Computed values

triclinic PtTeSeS₃ (space group P-1, triclinic); rVV10; shear modulus (Hill average) 16.28 GPa; Young's modulus (Hill average) 42.77 GPa; highest zone-centre vibration of the computed cell 280.5 cm⁻¹; energy of mixing from PtTeSe4 and PtTeS4 in the C2/m structure -1.833 meV/atom; Poisson's ratio (Hill average) 0.314
monoclinic Pt₃PdLa₄Si₄ (space group C2, monoclinic); MACE-MPA-0 (machine-learned potential); shear modulus (Hill average) 27.90 GPa; Young's modulus (Hill average) 75.36 GPa; highest zone-centre vibration of the computed cell 289.2 cm⁻¹; energy of mixing from LaPdSi and LaPtSi in the I41md structure -0.565 meV/atom; Poisson's ratio (Hill average) 0.351; longitudinal speed of sound in a polycrystal 3.820 km/s
rhombohedral Sc₂TeSe (space group R3m, rhombohedral); PET-OMAD-S (machine-learned potential); shear modulus (Hill average) 47.24 GPa; Young's modulus (Hill average) 117.7 GPa; elastic constant C11 128.5 GPa; elastic constant C12 33.94 GPa; elastic constant C13 59.82 GPa; elastic constant C33 137.4 GPa
2H-NiBaO₃; r2SCAN; shear modulus (Hill average) 29.24 GPa; Young's modulus (Hill average) 79.85 GPa; elastic constant C11 171.9 GPa; elastic constant C12 65.73 GPa; elastic constant C13 37.21 GPa; elastic constant C33 275.0 GPa